## GdCoSb (Pnma)
PBE+U results
formation energy per atom: -0.63 eV atom⁻¹

## rock-salt PbSe, rock-salt (B1) input geometry
PET-MAD-S 1.6 (machine-learned potential) results
remark: doubtful: it includes the strain energy of another functional's geometry
formation energy per atom: -0.69 eV atom⁻¹
measured: formation enthalpy -100 kJ/mol (clausthalite, 298.15 K)

## ScInN2 (Cm)
PBEsol results
formation energy per atom: -0.93 eV atom⁻¹

## Ge5HfN8 (I-4)
PBEsol results
remark: doubtful
formation energy per atom: -0.35 eV atom⁻¹